{"compound": "Al₂PAs", "space_group": "P3m1", "system": "-2.4% uniaxial strain along [0001]", "method": "DFT (PBEsol)", "calculated smallest direct gap [eV]": 1.697}
{"compound": "In₂Ga₂SSe₃", "space_group": "P3m1", "method": "SCAN", "mean electron mass [electron masses]": 0.15}
{"compound": "SiC", "space_group": "P6₃/mmc", "method": "PW91", "remark": "doubtful: it includes the strain energy of another functional's geometry", "energy relative to the R3m structure [meV/atom]": 832.2}
{"compound": "Ge3SiO8", "space_group": "C2/m", "system": "-1.6% uniaxial strain along [100]", "method": "PET-OMAD-S (machine-learned potential)", "volume [Å³ per atom]": 8.9}
{"compound": "Re2NiSn", "space_group": "Ama2", "method": "DFT (PBE)", "volume [Å³ per atom]": 15.4}
{"compound": "Ni₃Ag₃Al₂", "space_group": "Pmm2", "system": "-2% biaxial strain in the (001) plane", "method": "DFT (PBE)", "longest distance from Ni to its first shell of neighbours [Å]": 2.915, "strain normal to the (001) plane [%]": 2.490}
{"compound": "ZrSiC₂", "space_group": "P3m1", "method": "MACE-MPA-0 (machine-learned potential)", "energy of formation [eV per atom]": 0.06}
{"compound": "Hg₃Bi₂", "space_group": "P-3m1", "method": "DFT (PBEsol)", "energy of formation [eV per atom]": 0.09}
{"compound": "Al2NP", "space_group": "P3m1", "system": "+2.4% biaxial strain in the (10-10) plane, other dimensions held", "method": "DFT (PBEsol)", "energy relative to the unstrained cell [meV/atom]": 14.41, "mean in-plane stress, positive in tension [GPa]": 6.232}
{"compound": "cubic SrTiO₃", "method": "WC", "calculated band gap [eV]": 1.84, "experimental value": "band gap = 3.25 eV (cubic perovskite)"}
{"compound": "Hf₃ZrN₄", "space_group": "Imm2", "system": "+2% uniaxial strain along [010], other dimensions held", "method": "r2SCAN meta-GGA", "mean distance to the nearest neighbour [Å]": 2.272, "shortest distance from Hf to its first shell of neighbours [Å]": 2.265, "longest distance from Hf to its first shell of neighbours [Å]": 2.287}
{"compound": "ZnS", "space_group": "P3m1", "method": "vdW-DF-cx", "remark": "doubtful: it includes the strain energy of another functional's geometry", "energy of formation [eV per atom]": -0.83, "experimental value": "ZnS (zincblende, F-43m): formation enthalpy = -206 kJ/mol (298.15 K)"}
{"compound": "TaW5", "space_group": "P2/m", "method": "RPBE", "remark": "doubtful: it includes the strain energy of another functional's geometry", "energy of formation [eV per atom]": -0.01}
{"compound": "Ca3MgF8", "space_group": "Cmmm", "method": "PET-MAD-S 1.6 (machine-learned potential)", "volume [Å³ per atom]": 12.6}
{"compound": "Sn₂Ge₅Si₅", "space_group": "P3m1", "method": "DFT (PBE)", "energy of formation [eV per atom]": 0.10}
{"compound": "Ti₄In₂CN", "space_group": "P-3m1", "method": "MACE-MPA-0 (machine-learned potential)", "remark": "without LO-TO splitting", "top optical phonon [cm⁻¹]": 529}